We ran HSE06-D3(BJ)//r2SCAN+rVV10 on the reaction Ge-H* + AlCl3 → Ge-Cl* + AlHCl2 (ligand's swap with surface hydrogen) on Ge(100)-(2×1), with one H on each dimer atom (1.28 nm² cell) (remark: not checked against measurements) and found that its activation barrier (from the adsorbed state) is 0.81 eV, its transition-state energy (relative to the separated reactants) is -0.24 eV, its reverse barrier (from the adsorbed products) is 0.35 eV and its overall barrier (largest rise from any state to a later one, desorption included) is 1.70 eV.
When the Ta_Zr-Ga_Zr complex in baddeleyite (ZrO2) (charge -1, spin 1/2, about C1 symmetry, nucleus: O with 1 Ta at 2.02 Å and 2 Zr at 2.11 to 2.15 Å, 2.02 Å from the atom with the most spin) is calculated with DD-PBE0 on HSE06 geometries, the isotropic ¹⁷O hyperfine coupling a is 3.28 MHz, the axial ¹⁷O hyperfine coupling b (A∥ = a + 2b) is -2.62 MHz, the quadrupole coupling eQVzz/h of ¹⁷O is -1.49 MHz and the net spin on the atom (in its Voronoi cell) is 0.025 electrons.
We ran PBEsol ΔSCF on r2SCAN geometries on the P_Si-C_Si complex in 4H-SiC (4H polytype, charge -1, on the Si site with 4 C at 1.88 to 1.89 Å, atom: P with 4 C at 1.70 to 1.84 Å, part of the defect) (remark: such values missed their lab check, which had only other elements) and found that its core-level P 2p binding-energy shift (relative to P on Si's site at charge +1) is -1.26 eV.
We ran optB86b-vdW on r2SCAN geometries on titanium impurity atoms dissolved in Ni2Si [Pnma] (chemical potentials bounded by the elemental phases or spontaneous vacancy formation, competing compounds not considered) (remark: the same calculation in r2SCAN missed its lab check) and found that its equilibrium activation energy of diffusion by Ni vacancies, from its most stable site (Ni-rich) is 3.93 eV and its equilibrium activation energy of diffusion by Ni vacancies, from its most stable site (Si-rich) is 1.76 eV.